[r²SCAN+SOC] Ti3Pd4 [I4/mmm]: calculated electronic band gap = 0.00 eV
[DFT (PBEsol)] ZnPVO5 [C2/c]: density of states N(E) averaged over approximately EF ± 0.4 eV = 0.275 states/eV per atom, spin polarization near the Fermi level = 99.98 %, largest local magnetic moment (spin contribution) = 1.557 μ_B
[DFT-LDA] Au2PdSn [I-4m2], (100) surface, 8.2 Å film (remark: doubtful: it includes the strain energy of another functional's geometry): surface energy = 1.22 J/m²
[SevenNet-0 (machine-learned potential)] tetragonal Cs3I6La [P42/m], yttrium dopant on a lanthanum site, sublattice concentration 1/4: ΔE_sub = 0.45 eV
[HSE06 hybrid DFT] Ag3Zn3Al [P63/m], (0001) surface, 4.4 Å film: calculated electronic band gap = 0.00 eV
[r2SCAN meta-GGA] Ta2MoCo8Ni [P3m1], neutral Co vacancy (next to 6 Co, 2 Mo, 1 Ni and 3 Ta), 36-atom cell, from the pure elements (remark: doubtful: it includes the strain energy of another functional's geometry): formation energy E_f = 1.22 eV
[PET-MAD-S 1.6 (machine-learned potential)] tetragonal FrH2Na [P4/nmm], (100) face, 13.5 Å thick film: surface energy = 0.18 J/m²
[HSE06 hybrid DFT] rhombohedral Al3CuNi [R3m], (11-20) face, 6.9 Å thick film: calculated electronic band gap = 0.00 eV
[r2SCAN meta-GGA] rhombohedral KScSe2 [R-3m], (11-20) face, 5.9 Å thick film: E_vac − E_CBM = 2.97 eV
[MS-PBEl] tetragonal CaPt2Y [P4/mmm], (110) face, 4.9 Å thick film: density of states N(E) averaged over approximately EF ± 0.2 eV = 0.502 states/eV per atom
[TASK] Sn2V, (0001) film, ~7 Å thick, outermost Sn replaced by Pb (remark: doubtful): work function φ = 3.57 eV
[r2SCAN meta-GGA] CoCu5Al [I4mm], (100) surface, 5.2 Å film (remark: doubtful: the cells may differ in a second way, such as a distortion that only some of them made, so their differences needn't come from the stated change): total magnetic moment per atom = 0.27 μB per atom
[MS0] rhombohedral S2Sn [R-3m], calcium dopant on a tin site (site 2 of 2), sublattice concentration 1/12 (remark: doubtful: it includes the strain energy of another functional's geometry): ΔE_sub = -0.14 eV
[HSE06 hybrid DFT] monoclinic As2NiRb2 [C2/c], cobalt dopant on a nickel site, sublattice concentration 1/6 (remark: doubtful: it includes the strain energy of another functional's geometry): ΔE_sub = 0.49 eV
[HSE06 hybrid DFT] Al2As3B, (010) film, thickness t ≈ 11 Å (ordered-cell indices): calculated lowest direct bandgap = 1.489 eV
[TASK] MgSeO3 [Pnma], (100) surface, 11.8 Å film: calculated electronic band gap = 4.42 eV